{"formula": "cubic Rh (rhodium)", "sg": "Fm3̄m, no. 225", "case": "Rh-site Hf impurity at the edge dislocation (b = 1/2⟨110⟩), b = 1/2⟨110⟩, line direction ⟨112⟩, slip plane (111), defect spacing of 9.3 Å along the line", "xc": "GGA-PBEsol", "nearest-neighbor distance of Hf at the dislocation core [Å]": 2.62, "Loewdin partial charge of the hafnium atom at the dislocation core [e]": 0.12, "lowest-energy site to core center distance [Å]": 3.0, "percentage excess in Voronoi volume at its preferred site in the pristine core [%]": 6.7}
{"formula": "Ag", "sg": "Fm-3m", "case": "Hf on Ag's site at the 1/2⟨110⟩ edge dislocation, Burgers vector 1/2⟨110⟩, line along ⟨112⟩, glide plane (111), one defect per 9.9 Å of line", "xc": "GGA-PBEsol", "nearest-neighbor distance of Hf at the dislocation core [Å]": 2.81, "Loewdin partial charge of the hafnium atom at the dislocation core [e]": -0.25, "lowest-energy site to core center distance [Å]": 6.3, "percentage excess in Voronoi volume at its preferred site in the pristine core [%]": 5.7}